atomic tungsten adsorbed on suspended monolayer 2H-WSe2 subjected to 2% equibiaxial tension | rev-vdW-DF2 (remark: the same atoms are lower as another defect; not checked against measurements) | neutral defect formation energy referenced to bcc W: 5.62 eV | ΔEf, neutral charge state, W-rich conditions: 5.62 eV | ΔEf, neutral charge state, Se-rich conditions: 7.07 eV
orthorhombic BaRu3Sn6 (Cmcm, #63), after r2SCAN structural relaxation, unit cell with c < a < b | HSE06 + Boltzmann transport with a constant mean free path (remark: the same calculation in r2SCAN missed its lab check; so anisotropic that a polycrystal's value can lie far from the mean) | low-field ordinary Hall constant at 295 K for a field applied along the a direction (positive if hole-like): 4.35 ×10⁻¹⁰ m³/C | weak-field ordinary Hall coefficient at 295 K with the magnetic field along the b axis: 6.70 ×10⁻¹⁰ m³/C | ordinary part of the weak-field Hall coefficient at 295 K for H//c (RH < 0 if electron-like): 19.9 ×10⁻¹⁰ m³/C | orientation-averaged normal Hall coefficient at 295 K (low field, negative for n-type conduction): 10.3 ×10⁻¹⁰ m³/C
a-InGaZnO4 (low density, 5.53 g/cc), Ga atom (with a share of the trapped electrons; neighbours O at 1.89, 1.89 and 1.91 Å; nearest metal In at 2.73 Å; 1.66 Å from the defect) at an O vacancy (charge 0; the missing O was bonded to 2 In and 1 Ga; nearest metals In at 1.5 Å, Ga at 1.7 Å, In at 2.5 Å, Zn at 3.2 Å and In at 3.5 Å) | HSE06 on r²SCAN geometries (remark: such values missed their lab check; a learned potential made the glass) | ⁷¹Ga quadrupolar coupling constant C_Q: 21.3 MHz | EFG tensor asymmetry: 0.48
gas-phase reaction Co(acnac)2 → Co(acnac) + acnac, acnac: 4-methylamino-3-penten-2-onato | ωB97M(2)//PBE0-D3(BJ) (remark: not checked against measurements; a ground state's spin is unsure) | BDE_298: 413.5 kJ/mol